DD-PBE0 gives a neutral Ca vacancy in CaIn2TiO6 (R3) (40-atom cell) a computed largest E_g near the Fermi energy of 2.828 eV, a computed occupied-unoccupied gap of 1.028 eV, a net spin magnetization integrated over the cell of 2 μ_B and a maximum local spin moment of 0.387 μ_B.
r²SCAN predicts that Ba5SrTi4O14 (No. 38) has a ΔH_f of -3.4 eV/atom.
GGA-PBEsol predicts that IrNiCu5 (No. 8) has a volume per atom of 12 Å3/atom.
HSE predicts that Ti2Pt (No. 139) has a density of states N(E) averaged over approximately E_F ± 0.2 eV of 0.429 states/eV per atom and a mean Fermi velocity ⟨v_F⟩ of 6.546 10⁵ m/s.
rVV10 gives a nanosheet of Ni5SiSe2 (No. 139) (3 monolayers) a density of states N(E) averaged over approximately E_F ± 0.2 eV of 0.606 states/eV per atom.
HSE gives a substitutional Sb impurity at the P site in Ni8In2P (No. 123) (1 in every 4 substituted) a density of states N(E) averaged over approximately E_F ± 0.4 eV of 0.412 states/eV per atom.
HSE gives Zr5NbC6 (No. 12) a computed electronic band gap of 0.0 eV.
vdW-DF2 gives a substitutional Ag impurity at the Cu site in Na5CuO2S (No. 123) (1 in every 4 substituted) a substitutional energy of 0.9 eV.
GGA-PBEsol predicts that a neutral Co vacancy (next to 10 Co and 2 Rh) in RhCo8 (No. 139) (calculated in a cell of 27 atoms) has an average outward displacement of the defect's nearest neighbors of 0.001 Å and a displacement d_max of the most displaced host atom of 0.150 Å.
GGA-PBEsol gives a neutral Al vacancy (site 1 of 4) in Ni2CuAl4 (No. 160) (28-atom cell, μ_i = μ_i(pure element)) an E_f of 1.7 eV.
DFT-LDA gives Mo substituting for Nb in Nb3S4 (P63/m) (1 in 12) (remark: doubtful: it includes the strain energy of another functional's geometry) a substitutional energy of 1.0 eV.
HSE gives a substitutional Cl impurity at the O site (next to 1 Bi and 2 Ga) in GaBiO4 (No. 65) (1 in every 16 substituted) a computed largest E_g near the Fermi energy of 1.820 eV and a computed occupied-unoccupied gap of 0.000 eV.
r²SCAN gives Ga4GeSb2Te (I-42m) a volume per atom of 28 Å3/atom.
HSE predicts that a (11-20) slab of SrPdSb (No. 187) (11.3 Å thick film) has a density of states N(E) averaged over approximately E_F ± 0.2 eV of 0.454 states/eV per atom.
HSE predicts that a (010) slab of Ag3Zn3Al2 (No. 12) (6.9 Å thick film) has a work function of 4.5 eV.
mBEEF predicts that a substitutional Hg impurity at the Al site in B2 cobalt monoaluminide (No. 221) (1 in every 16 substituted) has a density of states N(E) averaged over approximately E_F ± 0.4 eV of 0.398 states/eV per atom.